optB88-vdW//rev-vdW-DF2 predicts that the reaction CHCHO* + O* → CCHO* + OH* on Mo(321) (remark: the same calculation in rev-vdW-DF2 missed its lab check) has an activation barrier from the separately adsorbed reactants of 1.23 eV.
r2SCAN on r2SCAN+rVV10 geometries gives a surface Ru atom (bonded to H and 9 Ru, and to Si of the adsorbate; 0.1 Å above the adsorbate-free surface's top heavy atom; one of 2 alike) beside the adsorbed product of the step SiH3(NiPr2) → SiH3* + NiPr2* on bare Ru(0001) slab (adsorption density 0.99 nm⁻²) (remark: the product may have lower forms) a Bader charge of Ru (ground state) of -0.08 e and a Bader charge of Ru (with the core hole, counting its charge) of -0.36 e.
HSE06-D3(BJ)//r2SCAN+rVV10 gives the ligand transfer F* + Al(CH3)3 → CH3* + AlF(CH3)2, which hands CH3 to a top Hf atom (originally bonded to 6 F) on HfF4(100) (1.52 nm² cell) (remark: r2SCAN+rVV10 missed its lab check on barriers; a higher saddle may lie on the way) an activation barrier (from the adsorbed state) of 0.18 eV, a transition-state energy (relative to the separated reactants) of -1.23 eV, a reverse barrier (from the adsorbed products) of 0.43 eV and an overall barrier (largest rise from any state to a later one, desorption included) of 1.81 eV.
B2GP-PLYP-D3(BJ)//ωB97X-D3(BJ) gives dissociative ionization of gas-phase GaI2 by electron impact to give GaI⁺ + I + 2e⁻ (remark: not checked against measurements) a thermochemical threshold energy at 0 K of 10.12 eV.